Calculated properties

- Sn-doped InAs (F-43m, 6.25% of As sites substituted, 1.1×10²¹ cm⁻³), non-SOC calculation, ordered array of charge-neutral dopants, undoped r2SCAN+rVV10 cell parameters: r2SCAN (remark: not checked against measurements) fraction of spectral weight remaining in the unfolded band at the Fermi surface (FS) 59 %, Sn character of the band at the Fermi surface 18 %, site-projected band weight at the Fermi surface (replaced atom, before doping) 4.6 %